[DD-r²SCANH with spin-orbit coupling] orthorhombic BaLaCuTe3 [Pnma, #62]: DD-r²SCANH direct–fundamental gap difference Eg,dir − Eg = 0.00 eV
[DD-r²SCANH with spin-orbit coupling] monoclinic SrMo5O8 [P21/c, #14]: DD-r²SCANH direct–fundamental gap difference Eg,dir − Eg = 0.00 eV
[DD-r²SCANH with spin-orbit coupling] monoclinic CsNaZnTe2 [C2/c, #15]: DD-r²SCANH direct–fundamental gap difference Eg,dir − Eg = 0.00 eV
[DD-r²SCANH with spin-orbit coupling] CaIn2O4 [Pnma]: DD-r²SCANH direct–fundamental gap difference Eg,dir − Eg = 0.00 eV